{"formula": "dried non-crystalline SiO2 with strained, surface-exposed Si and free OH at an areal density of 1.4 nm⁻²", "case": "surface O atom (bonded to Si, and to C of the adsorbate; 1.8 Å below the adsorbate-free surface's top heavy atom) beside reacted C2H4 (inserted into a surface Si-O bond), surface concentration Γ = 0.69 nm⁻²", "xc": "HSE06 ΔSCF on r2SCAN+rVV10 geometries", "remark": "its lab check passed, but had no case like this; one small patch, and a learned potential made the glass; the surface is metastable, as it has a lower form; other products may be lower", "O 1s binding energy (referenced to the vacuum level of the adsorbate-free surface, calibrated to one measured line) [eV]": 537.98, "O 1s core-level shift with respect to the substrate line [eV]": -0.18}